DFT results

| Crystal | Space group | Theory | Mean isotropic ¹³C chemical shift δ_iso [ppm] |
|---|---|---|---|
| PbMg(CO3)2 | R-3, No. 148 | an NMR calculation (GIPAW in r2SCAN-L, calibrated on measured shifts) | 165.3 |